Simulation summary

r2SCAN with HSE06 band edges run on K3(SeO4)F [I4/mcm, No. 140], point defect H_i, at the defect's most favorable μ limit finished: formation energy with Fermi level in mid gap = 1.04 eV
r2SCAN+rVV10 run on Na3AuCl6 [P21/c], 197Au Mössbauer spectrum finished: quadrupole splitting (Au) = 0.44 mm/s, field gradient Vzz (Au) = 3.77 ×10²¹ V/m², field gradient's asymmetry (Au) = 0.80
r2SCAN+U run on Dy2Co(SO4)2(TeO3)2 [P-1, No. 2], at 300 kelvin finished: frequency below which heat is carried (90%) = 166 cm-1
DFT (r2SCAN) run on V5Fe4P4 [I4/m, No. 87] finished: Curie temperature = 552 K, spin wave stiffness = 140 meV Å², exchange stiffness = 4.2 pJ/m
DFT (r2SCAN) run on Ir2CrAl [I4/mmm, No. 139] finished: field gradient Vzz (Ir) = 17.7 ×10²¹ V/m², field gradient's asymmetry (Ir) = 0.01, quadrupole coupling size (Ir) = 350 MHz, highest NQR line (Ir) = 175 MHz
DFT (r2SCAN) run on Rh4AuIn5 [P4/mmm, No. 123], 197Au Mössbauer effect finished: quadrupole splitting (Au) = 0.72 mm/s, field gradient Vzz (Au) = 6.78 ×10²¹ V/m², field gradient's asymmetry (Au) = 0.00
HSE06+SOC run on In0.375Al0.5Ga0.125As0.1875P0.8125/In0.25Al0.5625Ga0.1875As0.75P0.25 on GaAs(001) finished: electron barrier from the first layer into the second = 0.024 eV
DFT (r2SCAN) run on Pb2(BO3)F [P63/m, No. 176], at 300 kelvin finished: four phonon percent of heat carrying phonons scattering = 17, tunnelling percent of conductivity = 33
r2SCAN+SOC run on C14H28MnN2O12S2 [P-1, No. 2] finished: magnetic anisotropy constant = 0.0032 MJ/m³, magnetic anisotropy energy = 0.011 meV per magnetic atom
DFT (r2SCAN) run on La2Pd3PtGa4 [P-4m2, No. 115] finished: field gradient Vzz (Pt) = 8.00 ×10²¹ V/m², field gradient's asymmetry (Pt) = 0.00
r2SCAN+rVV10 with HSE06 band edges run on thorium nitride bromide (ThNBr) [P4/nmm, No. 129], point defect N_i, at the defect's most favorable μ limit finished: formation energy with Fermi level at valence band top (charge +5) = -0.06 eV, formation energy with Fermi level at valence band top (charge +4) = 0.17 eV, formation energy with Fermi level at valence band top (charge +3) = 0.37 eV
r2SCAN+rVV10 run on K2CaNpTe4 [P2/m, No. 10] finished: energy above hull = 16 meV/atom
r2SCAN with HSE06 band edges run on ScWN3 [P21/m, No. 11], point defect Nb_W, equilibrated with the crystal's decomposition phases finished: formation energy with Fermi level in mid gap = 1.31 eV
DFT (r2SCAN) run on V3Co2Pt2 [Cmmm] finished: formation energy = -0.31 eV/atom
DFT (r2SCAN) run on LiY2IrO6 [P21/c, No. 14] finished: field gradient Vzz (Ir) = 24.6 ×10²¹ V/m², field gradient's asymmetry (Ir) = 0.27, quadrupole coupling size (Ir) = 485 MHz, highest NQR line (Ir) = 245 MHz
r2SCAN+SOC run on ScWMn4 [F-43m, No. 216] finished: magnetic anisotropy constant = 7.08 MJ/m³, magnetic anisotropy energy = 0.98 meV per magnetic atom